We ran rev-vdW-DF2//r2SCAN+rVV10 on TiCl4 adsorbed on a full inhibitor layer of acetic acid (bound by AcOH → C2H3O2* + ½ H2; 7.6 per nm²), less one molecule per cell, on clean (0001) facet of Ru (1.57 nm² supercell) (remark: not checked against measurements) and found that its non-dissociative adsorption energy (negative if bound) is -0.59 eV.